Task: estimate the DFT (r2SCAN) result for lithium samarium europium oxide (LiSmEu2O4) [No. 62].
Answer: shear modulus μ 61.9 GPa, modulus of elasticity in tension 154 GPa, Poisson ratio 0.25, D_calc 7.66 g/cc, inverse volume compressibility 101 GPa and universal anisotropy factor AU 0.08